gas-phase dissociation ScCl2(OMe) → ScCl(OMe) + Cl | B2GP-PLYP-D3(BJ)//ωB97X-D3(BJ) (remark: not checked against measurements) | energy required to break the bond at T = 0 K 5.26 eV
CCl$_2$ + CCl$_2$ dissociation channel of the isolated C$_2$Cl$_4$ molecule, parent molecule: tetrachloroethylene | B2GP-PLYP-D3(BJ)//ωB97X-D3(BJ) (remark: not checked against measurements) | energy required to break the bond at T = 0 K 5.06 eV
gas-phase dissociation Ge(vinyl)3 → Ge(vinyl)2 + C2H3 | ωB97M-V//ωB97X-D3(BJ) (remark: not checked against measurements) | energy required to break the bond at T = 0 K 2.22 eV
gas-phase dissociation BMe → B + CH3 | B2GP-PLYP-D3(BJ)//ωB97X-D3(BJ) (remark: not checked against measurements) | energy required to break the bond at T = 0 K 3.84 eV
the gas-phase dissociation CF3CF2CHF2 → CF3CF2CHF + F, parent molecule: 1,1,1,2,2,3,3-heptafluoropropane | PBE0-D3(BJ)//ωB97X-D3(BJ) (remark: not checked against measurements) | energy required to break the bond at T = 0 K 4.82 eV
the gas-phase dissociation HCS → CH + S | PBE0-D3(BJ)//ωB97X-D3(BJ) (remark: not checked against measurements) | energy required to break the bond at T = 0 K 6.18 eV
reaction TiOBr(g) → TiO(g) + Br(g) | PBE0-D3(BJ)//ωB97X-D3(BJ) (remark: not checked against measurements) | energy required to break the bond at T = 0 K 3.93 eV
reaction RuF(CO)$_3$(g) → Ru(CO)$_3$(g) + F(g) | ωB97M-V//ωB97X-D3(BJ) (remark: not checked against measurements) | energy required to break the bond at T = 0 K 4.37 eV
reaction MoCl$_2$(CO)$_2$(g) → MoCl(CO)$_2$(g) + Cl(g) | PBE0-D3(BJ)//ωB97X-D3(BJ) (remark: not checked against measurements; a ground state's spin is unsure) | energy required to break the bond at T = 0 K 4.02 eV
the gas-phase dissociation Ge(allyl)Me3 → Ge(allyl)Me2 + CH3 | ωB97M-V//ωB97X-D3(BJ) (remark: not checked against measurements) | energy required to break the bond at T = 0 K 3.42 eV
gas-phase Ru(C$_4$H$_6$)(CO)$_2$ fragmentation yielding Ru(C$_4$H$_6$)(CO) and CO, ligand: butadiene | r2SCAN-D4//ωB97X-D3(BJ) (remark: not checked against measurements) | energy required to break the bond at T = 0 K 2.17 eV
the gas-phase dissociation nOctSH → CH3CH2CH2CH2CH2CH2CH2CH2 + SH, parent molecule: 1-octanethiol | ωB97M-V//ωB97X-D3(BJ) (remark: not checked against measurements) | energy required to break the bond at T = 0 K 3.17 eV
the gas-phase dissociation ScF3 → ScF2 + F | B2GP-PLYP-D3(BJ)//ωB97X-D3(BJ) (remark: not checked against measurements) | energy required to break the bond at T = 0 K 6.79 eV
gas-phase dissociation Ru(CO)4(NMe3) → Ru(CO)4 + NMe3 | B2GP-PLYP-D3(BJ)//ωB97X-D3(BJ) (remark: not checked against measurements) | energy required to break the bond at T = 0 K 1.18 eV
gas-phase dissociation TiCl2(NEtMe) → TiCl(NEtMe) + Cl | B2GP-PLYP-D3(BJ)//ωB97X-D3(BJ) (remark: not checked against measurements) | energy required to break the bond at T = 0 K 4.93 eV
reaction HOCl(g) → OH(g) + Cl(g) | B2GP-PLYP-D3(BJ)//ωB97X-D3(BJ) (remark: not checked against measurements) | energy required to break the bond at T = 0 K 2.20 eV
gas-phase dissociation MoMeF → MoF + CH3 | B2GP-PLYP-D3(BJ)//ωB97X-D3(BJ) (remark: not checked against measurements) | energy required to break the bond at T = 0 K 2.44 eV
the gas-phase dissociation Al(hfac) → Al + hfac, hfac: hexafluoroacetylacetonato | r2SCAN-D4//ωB97X-D3(BJ) (remark: not checked against measurements) | energy required to break the bond at T = 0 K 5.18 eV
reaction GeClI$_3$(g) → GeClI$_2$(g) + I(g) | ωB97M-V//ωB97X-D3(BJ) (remark: not checked against measurements) | energy required to break the bond at T = 0 K 2.26 eV
reaction CaBr$_2$(g) → CaBr(g) + Br(g) | B2GP-PLYP-D3(BJ)//ωB97X-D3(BJ) (remark: not checked against measurements) | energy required to break the bond at T = 0 K 4.24 eV
the gas-phase dissociation Ru(PF3)4 → Ru(PF3)3 + PF3 | ωB97M-V//ωB97X-D3(BJ) (remark: not checked against measurements; a ground state's spin is unsure) | energy required to break the bond at T = 0 K 1.80 eV
the gas-phase dissociation GeMe2F → GeMe2 + F | PBE0-D3(BJ)//ωB97X-D3(BJ) (remark: not checked against measurements; a structure keeps a stray imaginary mode) | energy required to break the bond at T = 0 K 4.35 eV
gas-phase dissociation Rh(iPr-amd) → Rh + iPr-amd, iPr-amd: N,N'-diisopropylacetamidinato | PBE0-D3(BJ)//ωB97X-D3(BJ) (remark: not checked against measurements; a ground state's spin is unsure; an atom's spin-orbit lowering may be too small) | energy required to break the bond at T = 0 K 2.89 eV
the gas-phase dissociation Ir(CO)(PH3) → Ir(CO) + PH3 | r2SCAN-D4//ωB97X-D3(BJ) (remark: not checked against measurements) | energy required to break the bond at T = 0 K 1.84 eV
gas-phase dissociation Hf(MeCp)(NMe2)3 → Hf(MeCp)(NMe2)2 + NMe2 | B2GP-PLYP-D3(BJ)//ωB97X-D3(BJ) (remark: not checked against measurements) | energy required to break the bond at T = 0 K 4.00 eV
gas-phase dissociation SiH2MeCl → SiHMeCl + H | PBE0-D3(BJ)//ωB97X-D3(BJ) (remark: not checked against measurements) | energy required to break the bond at T = 0 K 3.72 eV
gas-phase dissociation CrO2Me2 → Cr(O)Me2 + O | r2SCAN-D4//ωB97X-D3(BJ) (remark: not checked against measurements; the double hybrid and the other functionals disagree) | energy required to break the bond at T = 0 K 5.68 eV
gas-phase dissociation Hmmp → (CH3)2COH + CH2OMe, parent molecule: 1-methoxy-2-methyl-2-propanol | B2GP-PLYP-D3(BJ)//ωB97X-D3(BJ) (remark: not checked against measurements) | energy required to break the bond at T = 0 K 3.43 eV
gas-phase Rh(OH)$_3$ fragmentation yielding Rh(OH)$_2$ and OH | r2SCAN-D4//ωB97X-D3(BJ) (remark: not checked against measurements) | energy required to break the bond at T = 0 K 3.08 eV
the gas-phase dissociation TiCp(OH)3 → Ti(OH)3 + Cp | PBE0-D3(BJ)//ωB97X-D3(BJ) (remark: not checked against measurements) | energy required to break the bond at T = 0 K 2.87 eV
gas-phase AlH$_3$(C$_2$H$_4$) fragmentation yielding AlH$_3$ and C$_2$H$_4$ | r2SCAN-D4//ωB97X-D3(BJ) (remark: not checked against measurements) | energy required to break the bond at T = 0 K 0.50 eV
gas-phase dissociation TiCl3(NHMe) → TiCl2(NHMe) + Cl | PBE0-D3(BJ)//ωB97X-D3(BJ) (remark: not checked against measurements) | energy required to break the bond at T = 0 K 4.04 eV